{"formula": "W6Cu7", "sg": "R-3m", "case": "+3% uniaxial strain along [1-100]", "xc": "EAM (force field)", "atomic volume [Å^3/atom]": 14.0}